Calculated properties

Calculations on YAG (yttrium aluminum garnet) (Ia3̄d, #230) with r2SCAN yield a magnetic moment of 0.0 μB/atom.
With r2SCAN, we obtain for Li₅AsS₄Cl₂ (Amm2, #38) a magnetic moment of 0.0 μB/atom.
Calculations on barium nitride hydride (R3̄m, #166) with r2SCAN yield a magnetic moment of 0.0 μB/atom.
Calculations on silver perrhenate (Cmcm, #63) with r2SCAN yield a magnetic moment of 0.0 μB/atom.
With r²SCAN+rVV10, we obtain for NaNbS₂ (R3m, #160) a magnetic moment of 0.0 μB/atom.
With r²SCAN+rVV10, we obtain for CsTiOF₃ (P31m, #157) a magnetic moment of 0.0 μB/atom.
Calculations on LiCuTeI₆ (R3, #146) with r²SCAN+rVV10 yield a magnetic moment of 0.0 μB/atom.
With r2SCAN, we obtain for MgIn₂Sn₂ (C2/m, #12) a magnetic moment of 0.0 μB/atom.
With r²SCAN+rVV10, we obtain for Zr₅Ru (P4/mmm, #123) a magnetic moment of 0.0 μB/atom.
Calculations on HgGaAlSe₄ (I4̄, #82) with r²SCAN+rVV10 yield a magnetic moment of 0.0 μB/atom.
With r²SCAN+rVV10, we obtain for YOI (P4/nmm) a magnetic moment of 0.0 μB/atom.
With r2SCAN, we obtain for TiGeO₄ (Pmmm, #47) a magnetic moment of 0.0 μB/atom.
Calculations on W₄Al (I4/m, #87) with PBE yield a magnetic moment of 0.0 μB/atom.
With r2SCAN, we obtain for K₂ScInTe₄ (P2/m, #10) a magnetic moment of 0.0 μB/atom.
Calculations on NiThF₆ (R3̄, #148) with r²SCAN+U (remark: the magnetic order is undecided) yield a magnetic moment of 0.2 μB/atom.
With LDA, we obtain for Rb2CdTiO4 (I-4) a magnetic moment of 0.0 μB/atom.
Calculations on calcium cyanate (R3̄, #148) with HSE06 yield a magnetic moment of 0.0 μB/atom.
With r2SCAN, we obtain for Cu6P (P4/mmm) a magnetic moment of 0.0 μB/atom.
Calculations on FrHgSb (P6₃/mmc, #194) with optB86b-vdW yield a magnetic moment of 0.0 μB/atom.
With r2SCAN, we obtain for Li₂MgO₂ (Pbcn, #60) a magnetic moment of 0.0 μB/atom.
Calculations on SrSnS₂ (Pm, #6) with vdW-DF-cx yield a magnetic moment of 0.0 μB/atom.
With r2SCAN, we obtain for erbium aluminate (Pnma, #62) (remark: 4f moments left out) a magnetic moment of 0.0 μB/atom.
With r²SCAN+rVV10, we obtain for Cs₂ZrH₄F₂ (I4/mmm, #139) a magnetic moment of 0.0 μB/atom.
Calculations on SrAgSb (P6₃/mmc, #194) with r²SCAN+rVV10 yield a magnetic moment of 0.0 μB/atom.